First-principles data

alpha-quartz silicon dioxide (P3221, #154), C atom occupying a Si lattice site neighboring a Sn atom occupying a Si lattice site (CSi–SnSi), charge 0, atom: O with 1 C at 1.39 Å and 1 Sn at 1.95 Å, 1.4 Å from the defect by HSE06 ΔSCF on r²SCAN geometries (remark: such values missed their lab check) -> O 1s BE shift vs. pristine crystal 0.04 eV